{"compound": "ZrS2-supported PtSSe layer (S-Pt-Se bottom to top) under the AbC AcB → AbC BaC sliding transition", "system": "stacking written from the bottom layer up, anion sites capitalized, lattice mismatch fully accommodated by strain", "method": "LDA", "remark": "not checked against measurements", "peak sliding shear stress from the AbC AcB stacking configuration [MPa]": 421}